DFT results

DFT-PBEsol predicts that O_i-V_Al in Al6Re (Cmcm) (vacancy on the 8f Al site) (remark: not checked against measurements; only metastable, as the same atoms are lower as a pair) has an E_f − E_f,min for O sites, Al-rich limit bounded by zero native defect formation energy of 1.67 eV, an E_f − E_f,min for O sites, Re-rich limit bounded by zero native defect formation energy of 1.24 eV and a ΔE_f relative to the most stable O site (midpoint chemical potentials) of 1.46 eV.
RPBE gives interstitial O next to a vacancy of Al in Al (Fm-3m) (remark: not checked against measurements) a relative formation energy of O (most stable site = 0) of 0.47 eV.
DFT-PBEsol predicts that oxygen displaced off-center from the silicon lattice site in CoSi2 (Fm-3m) (remark: not checked against measurements) has an E_f − E_f,min for O sites, Co-rich limit bounded by zero native defect formation energy of 1.75 eV.
DFT (r2SCAN) predicts that O_i-V_Ti in Al3Ti (I4/mmm) (D022 structure) (remark: not checked against measurements) has an E_f − E_f,min for O sites, Al-rich limit bounded by zero native defect formation energy of 0.00 eV, an E_f − E_f,min for O sites, Ti-rich limit bounded by zero native defect formation energy of 1.46 eV and a ΔE_f relative to the most stable O site (midpoint chemical potentials) of 0.47 eV.